| Formula | Space group | Case | Method | Result | experiment |
|---|---|---|---|---|---|
| In4As3Sb | P3m1 | (11-20) surface, 4.4 Å film | DFT-PBE | average nearest-neighbor distance ⟨dNN⟩ 2.648 Å; slab thickness between the outermost nuclei 3.181 Å; separation of the closest pair of atoms 2.620 Å | - |
| ZrHfSe4 | #12 | freestanding sheet, 2L | DFT (LDA) | computed Eg 0.24 eV | - |
| Mo5W(100) slab | #10 | film thickness 8.2 Å | DFT-PBEsol | electronic density of states near the Fermi level (within about 0.2 eV) 0.757 states/eV per atom | - |
| 2H-SiC(10-10) slab | - | film thickness: 5.4 Å, termination: H | PBE+rVV10L | computed Eg 3.40 eV | bulk SiC (2H, P63mc): band gap = 3.2 eV |
| Zr2HgCdS6 | #155 | - | PET-MAD-S 1.6 (machine-learned potential) | elastic-constant Debye temperature TD 300.4 K | - |
| LiNa3Br3Cl | #160 | - | DFT-PBE | ε(0) 4.3 | - |
| AlB3N4 | - | sheet | DFT-PBE | ionization energy 5.58 eV | - |
| Al2Cu3Co3(10-10) slab | #166 | film thickness 5.8 Å | DFT-PBEsol | magnetization M 0.42 μ_B/atom | - |